r²SCAN+rVV10//rev-vdW-DF2 run on the reaction SiH4* → SiH3* + H* on W(110) (remark: not checked against measurements) finished: reaction energy at infinite separation of the adsorbed species = -0.41 eV
r²SCAN+rVV10 run on bare Mo(110), reaction MoCl5 → MoCl4* + Cl* at a full inhibitor layer of 3-hexyne (bound by hexyne → C6H9* + ½ H2; 3.3 per nm²), 1.54 nm² cell (remark: not checked against measurements; a product has no bond to the surface, and might desorb) finished: ΔEr for forming the adsorbed products from the non-interacting reactants = -2.23 eV
optB88-vdW//rev-vdW-DF2 run on reaction Al(C₂H₅)₃Cl* + RhCl₂* → Al(C₂H₅)₂Cl* + Rh(C₂H₅)Cl₂* on the Al/Rh-terminated RhAl(110) surface (remark: this method puts whole depositions too far uphill) finished: reaction energy at infinite separation of the adsorbed species = -0.62 eV
HSE06-D3(BJ)//r²SCAN+rVV10 run on a-Si₃N₄ surface bearing 4.3 NH₂ groups and 4.3 NH groups per nm², reaction N-H* + Ru(EtCp)2 → N-Ru(EtCp)* + EtCpH (Ru(EtCp)2 = bis(ethylcyclopentadienyl)ruthenium) at a full inhibitor layer of HCOOH (bound by HCOOH + NH2* → CHO2* + NH3; 4.3 per nm²), less one molecule per cell,, surface cell area 1.16 nm² (remark: not checked against measurements; its edge-sharing tetrahedra may be unusually reactive; one patch of a glass that a learned potential made; the slab has a lower form) finished: ΔEr for forming the adsorbed products from the non-interacting reactants = 0.94 eV
rev-vdW-DF2 run on reaction Ru(C2H5)Cp(CO)2* → RuCp(CO)2* + C2H5* on Ru(10-15) (remark: this method puts whole depositions too far uphill) finished: reaction energy at infinite separation of the adsorbed species = -1.79 eV
optB88-vdW//rev-vdW-DF2 run on elementary step HCHO* → HCO* + H* on F-covered Ir(111) with 13.6 preadsorbed F atoms per nm², supercell area of 1.03 nm² (remark: not checked against measurements) finished: reaction energy at infinite separation of the adsorbed species = -0.21 eV
optB88-vdW//r²SCAN+rVV10 run on amorphous SiO₂ with 4.1×10¹⁴ OH/cm², reaction O-[C4H12NSi]* + Ta(NMe2)5 → O-Ta(NMe2)4* + [C4H12NSi]NMe2 (Ta(NMe2)5 = pentakis(dimethylamido)tantalum) at a full inhibitor layer of bis(dimethylamino)dimethylsilane (bound by SiMe2(NMe2)2 + H* → SiC4H12N* + C2H7N; 2.1 per nm²), surface cell area 1.45 nm² (remark: not checked against measurements; one patch of a glass that a learned potential made; the slab has a lower form) finished: ΔEr for forming the adsorbed products from the non-interacting reactants = 0.89 eV, ΔEr for non-interacting reactants going to non-interacting products = 0.19 eV
optB88-vdW//rev-vdW-DF2 run on the reaction Ti(cyclo[CCHCHCHCH])(N(CH3)2)3* → Ti(N(CH3)2)3* + cyclo[CCHCHCHCH]* on Al-terminated Al3Ti(110) (remark: this method puts whole depositions too far uphill) finished: reaction energy at infinite separation of the adsorbed species = -0.39 eV
ωB97M-V//r²SCAN+rVV10 with a CCSD(T) cluster correction run on H-covered Si(001)-2×1, strained by +3.0% in its plane, reaction H* + H* → H2(g) (recombinative desorption; both atoms leave one Si atom) with both atoms from the first of two neighbouring top atoms that aren't dimerised (SiH-H and SiH-H), 2.51 nm² cell (remark: not checked against measurements) finished: reaction energy with products at infinite separation = 1.98 eV, ΔE_rxn (adsorbed products, before desorption) = 2.11 eV
RPBE//rev-vdW-DF2 run on the reaction cyclo[CH2CHCHCHCHCH]* → C6H6* + H* on N/Ti-terminated TiN(100) (remark: not checked against measurements) finished: reaction energy at infinite separation of the adsorbed species = -0.10 eV
RPBE//rev-vdW-DF2 run on decomposition of N(CH₃)₂* into CH₃NCH₂* and H* over Si/Ti-terminated TiSi₂(131) in the C54 phase (lattice constants ordered a < b < c) (remark: not checked against measurements) finished: reaction energy at infinite separation of the adsorbed species = 0.30 eV
optB88-vdW//r²SCAN+rVV10 run on amorphous TiO₂ with 4.1×10¹⁴ OH/cm², reaction Mo(cht)(CO)3 → Mo(cht)(CO)2* + CO (Mo(cht)(CO)3 = tricarbonyl(cycloheptatriene)molybdenum), surface cell area 1.46 nm² (remark: not checked against measurements; one patch of a glass that a learned potential made) finished: ΔEr for forming the adsorbed products from the non-interacting reactants = 0.04 eV, ΔEr for non-interacting reactants going to non-interacting products = 0.28 eV, energy cost of desorbing the volatile by-product = 0.24 eV